Computed values

According to r2SCAN+rVV10, C₄H₄ILiO₅ in P2₁/c has a number of 1s electrons per hydrogen atom in filled states of 0.4, a normalized first moment of the occupied H 1s projected density of states about the VBM of -6.72 eV, a number of 2p electrons per carbon atom in filled states of 2.2, a normalized first moment of the occupied C 2p projected density of states about the VBM of -5.34 eV, a number of 2p electrons per oxygen atom in filled states of 4.8 and a normalized first moment of the occupied O 2p projected density of states about the VBM of -3.76 eV.

At the r2SCAN with spin–orbit coupling level, CrTiVS₄ in Cm shows a Cr orbital magnetic moment (spin quantization axis along b) of -0.016 μB, a Ti orbital magnetic moment (spin quantization axis along b) of -0.014 μB, a V orbital magnetic moment (spin quantization axis along b) of -0.022 μB, an orbital moment of Cr with magnetisation in the [−0.06 0 1] direction of -0.017 μB, an orbital moment of Ti with magnetisation in the [−0.06 0 1] direction of -0.011 μB and an orbital moment of V with magnetisation in the [−0.06 0 1] direction of -0.021 μB.